Computed values

We ran GGA-PBEsol on a freestanding 1.18 nm (100) film of platinum (space group Fm-3m, #225) (decomposed using atomic-sphere projections, conduction along [011] at 300 K, film of 6 atomic planes) and found that its fraction of the ballistic conductance carried by layer 1 from the top is 15.9 %, its fraction of the ballistic conductance carried by layer 2 from the top is 17.2 % and its fraction of the ballistic conductance carried by layer 3 from the top is 16.9 %.

We ran GGA-PBEsol on a freestanding 1.2 nm (110) film of cobalt monoaluminide (space group Pm-3m, #221) (slab of 6 atomic layers, ordered Cl adlayer (8.9 atoms/nm²) on the top surface, 300 K, transport along [001], projected onto atomic spheres) (remark: the adsorbed atoms are so close that they probably repel and overlap) and found that its G_ads/G_total (ballistic, adsorbed Cl) is 1.6 %, its fraction of the ballistic conductance carried by layer 1 from the top (Al/Co) is 20.1 %, its fraction of the ballistic conductance carried by layer 2 from the top (Al/Co) is 15.0 %, its fraction of the ballistic conductance carried by layer 3 from the top (Al/Co) is 9.4 %, its fraction of the ballistic conductance carried by layer 4 from the top (Al/Co) is 9.9 % and its fraction of the ballistic conductance carried by layer 5 from the top (Al/Co) is 14.2 %.

We ran r2SCAN meta-GGA on a freestanding 1.76 nm (11-20) film of elemental ruthenium (space group P6₃/mmc, #194) (decomposed using atomic-sphere projections, conduction along [0001] at 300 K, film of 13 atomic planes) (remark: magnetic here, unlike the bulk, perhaps spuriously; functionals differ widely on its moments) and found that its fraction of the ballistic conductance carried by layer 7 from the top is 7.2 %.

We ran r2SCAN meta-GGA on a freestanding 1.3 nm (0001) film of tantalum(III) nitride (space group P-6m2, #187) (9 atomic layers thick, Ta-terminated top and bottom, current in the [11-20] direction at 300 K, site-projected within atomic spheres) (remark: magnetic here, unlike the bulk, perhaps spuriously; functionals differ widely on its moments; another spin state competes) and found that its layer-resolved ballistic conductance fraction (layer 1 from the top, Ta plane) is 42.8 %, its layer-resolved ballistic conductance fraction (layer 2 from the top, N plane) is 1.4 %, its layer-resolved ballistic conductance fraction (layer 3 from the top, Ta plane) is 4.3 %, its layer-resolved ballistic conductance fraction (layer 4 from the top, N plane) is 0.3 % and its layer-resolved ballistic conductance fraction (layer 5 from the top, Ta plane) is 2.6 %.

When a free-standing 0.65 nm diameter [100] nanowire of CoSi (space group P213) (14 atoms per repeat, as Co7Si7, 300 K, current along the wire, by projection on atomic spheres) is calculated with r2SCAN meta-GGA (remark: partly reconstructed from the ideal cut; magnetic here, unlike the bulk, perhaps spuriously; very sensitive to the Fermi level), the ballistic conductance projected onto the under-coordinated atoms, normalised to the total is 91.0 %.

When a free-standing 1.86 nm thick (100) film of Au (space group Fm-3m) (9 atomic layers, 300 K, current along [011], by projection on atomic spheres) is calculated with r2SCAN meta-GGA, the fraction of the ballistic conductance carried by layer 1 from the top is 10.6 %, the fraction of the ballistic conductance carried by layer 2 from the top is 10.7 %, the fraction of the ballistic conductance carried by layer 3 from the top is 11.4 %, the fraction of the ballistic conductance carried by layer 4 from the top is 11.6 % and the fraction of the ballistic conductance carried by layer 5 from the top is 11.6 %.

When a freestanding 1.1 nm (111) film of metallic rhodium (space group Fm-3m, #225) (slab of 5 atomic layers, ordered N adlayer (8 atoms/nm²) on the top surface, 300 K, transport along [10-1], projected onto atomic spheres) is calculated with r2SCAN meta-GGA (remark: magnetic here, unlike the bulk, perhaps spuriously; functionals differ widely on its moments; the adsorbed layer is unstable against desorbing as molecules), the G_ads/G_total (ballistic, adsorbed N) is 1.5 %, the fraction of the ballistic conductance carried by layer 1 from the top is 15.0 %, the fraction of the ballistic conductance carried by layer 2 from the top is 22.0 %, the fraction of the ballistic conductance carried by layer 3 from the top is 18.8 %, the fraction of the ballistic conductance carried by layer 4 from the top is 20.5 % and the fraction of the ballistic conductance carried by layer 5 from the top is 22.2 %.

We ran r2SCAN meta-GGA on a freestanding 1.17 nm (010) film of nickel monosilicide (space group Pnma, #62) (slab of 7 atomic layers, ordered F adlayer (3.5 atoms/nm²) on the top surface, 300 K, transport along [100], projected onto atomic spheres) and found that its fraction of the ballistic conductance carried by layer 6 from the top (Ni/Si) is 13.9 % and its fraction of the ballistic conductance carried by layer 7 from the top (Ni/Si) is 18.7 %.

We ran r2SCAN meta-GGA on a freestanding 0.43 nm (0001) film of tungsten monocarbide (space group P-6m2, #187) (3 atomic layers thick, W-terminated top and bottom, current in the [11-20] direction at 300 K, site-projected within atomic spheres) and found that its layer-resolved ballistic conductance fraction (layer 1 from the top, W plane) is 45.9 % and its layer-resolved ballistic conductance fraction (layer 2 from the top, C plane) is 8.1 %.

We ran r2SCAN meta-GGA on a freestanding 0.45 nm (100) film of IrAl (space group Pm-3m, #221) (3 atomic layers thick, Al-terminated top and bottom, current in the [010] direction at 300 K, site-projected within atomic spheres) and found that its layer-resolved ballistic conductance fraction (layer 1 from the top, Al plane) is 18.7 % and its layer-resolved ballistic conductance fraction (layer 2 from the top, Ir plane) is 62.6 %.

We ran r2SCAN meta-GGA on a freestanding 3.11 nm (111) film of iridium (space group Fm-3m, #225) (decomposed using atomic-sphere projections, conduction along [10-1] at 300 K, film of 14 atomic planes) and found that its fraction of the ballistic conductance carried by layer 1 from the top is 8.8 %, its fraction of the ballistic conductance carried by layer 2 from the top is 7.5 %, its fraction of the ballistic conductance carried by layer 3 from the top is 6.5 %, its fraction of the ballistic conductance carried by layer 4 from the top is 6.5 %, its fraction of the ballistic conductance carried by layer 5 from the top is 6.9 % and its fraction of the ballistic conductance carried by layer 6 from the top is 7.1 %.

We ran r2SCAN meta-GGA on a freestanding NW (wire axis ∥ [110], D = 0.95 nm) of moly disilicide (space group I4/mmm, #139) (periodic Mo₈Si₁₆ cell of 24 atoms, current parallel to the wire at 300 K, weighted by atomic-sphere projections) (remark: partly reconstructed from the ideal cut; magnetic here, unlike the bulk, perhaps spuriously; functionals differ widely on its moments; another spin state competes; the k-mesh may miscount a channel) and found that its ballistic conductance projected onto the under-coordinated atoms, normalised to the total is 81.0 %.